PBE+D3(BJ) run on ZrPtS4 [No. 10], -3% biaxial strain in the (100) plane, other dimensions held finished: average nearest-neighbor distance = 2.438 Å, shortest S–neighbor distance in the first coordination shell = 2.406 Å, first-shell S bond distance (max.) = 2.529 Å
r2SCAN+D3(BJ) run on Mo2VReS8 [No. 25], +2.4% biaxial strain in the (010) plane, other dimensions held finished: average nearest-neighbor distance = 2.383 Å, shortest Mo–neighbor distance in the first coordination shell = 2.402 Å, first-shell Mo bond distance (max.) = 2.428 Å
PBEsol run on HfTiS6, atomically thin sheet, +2% biaxial strain in its plane finished: average nearest-neighbor distance = 2.298 Å, thickness between the outermost atoms = 5.666 Å, shortest Ti–neighbor distance in the first coordination shell = 2.491 Å, first-shell Ti bond distance (max.) = 2.668 Å
PBE+D3(BJ) run on GaSb3Se3Te3 [No. 8], on the lattice of ScSb3Se3Te3 finished: average nearest-neighbor distance = 2.665 Å, mean Ga-site bond distance (CN = 5) = 2.770 Å
PBEsol run on zirconium titanate [No. 7], +3.6% shear strain between [001] and [010] finished: average nearest-neighbor distance = 1.910 Å, shortest Ti–neighbor distance in the first coordination shell = 1.830 Å, first-shell Ti bond distance (max.) = 2.106 Å
PBE run on NbSn2SSe5, atomically thin sheet, -1% biaxial strain in its plane finished: average nearest-neighbor distance = 2.604 Å, thickness between the outermost atoms = 3.418 Å, shortest S–neighbor distance in the first coordination shell = 2.591 Å, first-shell S bond distance (max.) = 2.627 Å
PBEsol run on InGaAsSb [No. 25], on the lattice of InGaPSb finished: average nearest-neighbor distance = 2.532 Å, mean As-site bond distance (CN = 4) = 2.534 Å
PBEsol run on InGaPAs [No. 160], +1.5% uniaxial strain along [0001], other dimensions held finished: average nearest-neighbor distance = 2.487 Å, shortest Ga–neighbor distance in the first coordination shell = 2.459 Å, first-shell Ga bond distance (max.) = 2.464 Å
r2SCAN run on Ta2Cr2TiC5 [No. 139], on the lattice of Ta2W2TiC5 finished: average nearest-neighbor distance = 2.111 Å, mean Cr-site bond distance (CN = 6) = 2.189 Å
PBEsol run on Rh3O4 [No. 227], on the lattice of Co3O4 finished: average nearest-neighbor distance = 1.886 Å, average first-shell bond length around the Rh site = 1.903 Å
PBE run on Hf3Zr2C2N3 [Cm], +3% biaxial strain in the (100) plane, other dimensions held finished: average nearest-neighbor distance = 2.307 Å, shortest Zr–neighbor distance in the first coordination shell = 2.334 Å, first-shell Zr bond distance (max.) = 2.432 Å
PBEsol run on Al2PAs [No. 156], -4.5% biaxial strain in the (11-20) plane, other dimensions held finished: average nearest-neighbor distance = 2.323 Å, shortest P–neighbor distance in the first coordination shell = 2.301 Å, first-shell P bond distance (max.) = 2.331 Å
PBE run on WMo2AlN4 [Cm], +2.25% biaxial strain in the (001) plane, other dimensions held finished: average nearest-neighbor distance = 1.958 Å, shortest Mo–neighbor distance in the first coordination shell = 2.020 Å, first-shell Mo bond distance (max.) = 2.146 Å
PBE run on silicon(IV) oxide [No. 182], +2.4% biaxial strain in the (10-10) plane, other dimensions held finished: average nearest-neighbor distance = 1.628 Å, shortest Si–neighbor distance in the first coordination shell = 1.625 Å, first-shell Si bond distance (max.) = 1.637 Å
PBEsol run on Ga3AlP4 [No. 25], +1.12% shear strain between [100] and [010] finished: average nearest-neighbor distance = 2.356 Å, shortest P–neighbor distance in the first coordination shell = 2.354 Å, first-shell P bond distance (max.) = 2.364 Å
r2SCAN run on PtCu5 [No. 12], +1% uniaxial strain along [001], other dimensions held finished: average nearest-neighbor distance = 2.529 Å, shortest Pt–neighbor distance in the first coordination shell = 2.606 Å, first-shell Pt bond distance (max.) = 2.692 Å
PBEsol run on SnCdGe2N4 [No. 8], on the lattice of SnZnGe2N4 finished: average nearest-neighbor distance = 1.928 Å, mean Cd-site bond distance (CN = 3) = 2.334 Å
PBEsol run on K5SnAs3 [No. 14], +1% biaxial strain in the (001) plane, other dimensions held finished: average nearest-neighbor distance = 3.032 Å, shortest As–neighbor distance in the first coordination shell = 2.638 Å, first-shell As bond distance (max.) = 2.729 Å
PBE run on Pb2SnTiO6 [No. 99], -4.5% biaxial strain in the (001) plane, other dimensions held finished: average nearest-neighbor distance = 2.024 Å, shortest Ti–neighbor distance in the first coordination shell = 1.768 Å, first-shell Ti bond distance (max.) = 1.768 Å
PBEsol run on copper tungsten sulfide, atomically thin sheet, +4% uniaxial strain in its plane, at right angles to a shortest lattice vector, other dimensions held finished: average nearest-neighbor distance = 2.259 Å, thickness between the outermost atoms = 2.542 Å, shortest Cu–neighbor distance in the first coordination shell = 2.310 Å, first-shell Cu bond distance (max.) = 2.332 Å
PBE run on MnPtNi2 [No. 47], +1% uniaxial strain along [001], other dimensions held finished: average nearest-neighbor distance = 2.615 Å, shortest Mn–neighbor distance in the first coordination shell = 2.611 Å, first-shell Mn bond distance (max.) = 2.697 Å
PBEsol run on ScAsSe2Te, atomically thin sheet, on the lattice of ScSbSe2Te finished: average nearest-neighbor distance = 2.748 Å, thickness between the outermost atoms = 6.312 Å, mean As-site bond distance (CN = 6) = 2.768 Å
PBE+D3(BJ) run on Ta2W2S5Se3 [No. 8], +4.5% biaxial strain in the (100) plane, other dimensions held finished: average nearest-neighbor distance = 2.484 Å, shortest Ta–neighbor distance in the first coordination shell = 2.479 Å, first-shell Ta bond distance (max.) = 2.644 Å
PBE run on HfW2MoN4 [No. 156], +4.5% shear strain between [1-100] and [11-20] finished: average nearest-neighbor distance = 2.190 Å, shortest Hf–neighbor distance in the first coordination shell = 2.255 Å, first-shell Hf bond distance (max.) = 2.289 Å
PBE+D3(BJ) run on WMo3S6Se2 [No. 187], +2.25% uniaxial strain along [11-20], other dimensions held finished: average nearest-neighbor distance = 2.433 Å, shortest S–neighbor distance in the first coordination shell = 2.405 Å, first-shell S bond distance (max.) = 2.421 Å
PBEsol run on AgInSTe [No. 24], -2.25% uniaxial strain along [010], other dimensions held finished: average nearest-neighbor distance = 2.558 Å, shortest Ag–neighbor distance in the first coordination shell = 2.488 Å, first-shell Ag bond distance (max.) = 2.744 Å
PBE run on vanadium(IV) selenide, atomically thin sheet finished: average nearest-neighbor distance = 2.497 Å, thickness between the outermost atoms = 3.158 Å, a-axis lattice constant = 3.351 Å, mean V-site bond distance (CN = 6) = 2.497 Å
PBE run on Ba2SrHf3O9 [No. 38], on the lattice of Ba2SrTi3O9 finished: average nearest-neighbor distance = 2.166 Å, mean Hf-site bond distance (CN = 6) = 2.011 Å
LDA run on indium sesquitelluride, atomically thin sheet, +1.5% biaxial strain in its plane finished: average nearest-neighbor distance = 2.898 Å, thickness between the outermost atoms = 6.850 Å, shortest Te–neighbor distance in the first coordination shell = 2.845 Å, first-shell Te bond distance (max.) = 3.109 Å
PBEsol run on MgAlPO5 [No. 14], +2.25% shear strain between [010] and [001] finished: average nearest-neighbor distance = 1.651 Å, shortest P–neighbor distance in the first coordination shell = 1.538 Å, first-shell P bond distance (max.) = 1.548 Å
PBEsol run on WMo2 [No. 164], +2.4% uniaxial strain along [0001], other dimensions held finished: average nearest-neighbor distance = 2.724 Å, shortest W–neighbor distance in the first coordination shell = 2.726 Å, first-shell W bond distance (max.) = 2.785 Å
PBE run on LaCeH6 [No. 166], +3% biaxial strain in the (11-20) plane, other dimensions held finished: average nearest-neighbor distance = 2.400 Å, shortest Ce–neighbor distance in the first coordination shell = 2.401 Å, first-shell Ce bond distance (max.) = 2.441 Å